1. TaNa2Cs3O5 [P-1, No. 2]: r²SCAN net spin moment 0.00 μ_B/atom
2. Al2AuMg [Cmcm, No. 63], wavelength: 250, thickness: 10: PBEsol lowest principal plasma energy 4.67 eV, second-highest principal plasma energy divided by the highest 0.91, power reflection coefficient at 250 nm 71 %, localized surface plasmon resonance quality factor −ε1/ε2 at 250 nm 1.88, L* value 85, a* 1
3. Zn2Li [P6/mmm, No. 191]: r²SCAN mean atomic volume 14.6 Å³/atom
4. Hf2PS [P-6m2, No. 187]: r²SCAN mean atomic volume 17.8 Å³/atom
5. SrB6O10 [Cc]: r2SCAN+rVV10 ΔEf -2.69 eV per atom
6. NaTaO3 (sodium tantalate) [R3c, No. 161]: r2SCAN+rVV10 net spin moment 0.00 μ_B/atom
7. NaOH·H2O [Pna21, No. 33]: HSE06 calculated minimum direct band gap 5.92 eV
8. HfAc2CaS6 [P21/c, No. 14], gap: HSE06, wavelength: 589, thickness: 500: r2SCAN with spin-orbit coupling, by independent particles and with the shift to HSE06's gap, at 589 nm refractive index at 589 nm including spin-orbit coupling (for photon energies below the direct gap) 2.57, birefringence Δn at 589 nm for a photon energy below the direct gap with spin-orbit coupling included 0.055
9. SnZnRb2S4 [I-4, No. 82]: PBEsol volumetric mass density 3.62 g/cm³
10. W2PbBaO8 [I-4, No. 82]: DD-r2SCANH with spin-orbit coupling minimum direct energy gap less the fundamental gap with the dielectric-dependent hybrid DD-r²SCANH 0.33 eV
11. Pt5AlP [P4/mmm]: linear response in PBEsol electron-phonon mass enhancement parameter λ 0.15
12. Cu3Ca2NaSb3 [P-6m2, No. 187]: phonons alone in PBEsol, at 300 K, with spin-orbit coupling phonon-limited electrical resistivity at room temperature including spin-orbit coupling 22.96 micro-ohm cm, electron mean free path λ at room temperature (with SOC) 12.4 nm